Computed values

formula, symmetry, functional, remark, energy per atom referenced to the P-6m2 structure [meV per atom]
tetragonal SrAuBi, P4/nmm, r²SCAN+SOC, doubtful: it includes the strain energy of another functional's geometry, 79.81
trigonal ordered Mg0.5Cd0.5Se, P3m1, WC, doubtful: it includes the strain energy of another functional's geometry, -64.63
SrAgAs, Immm, DFT-LDA, doubtful: it includes the strain energy of another functional's geometry, 92.73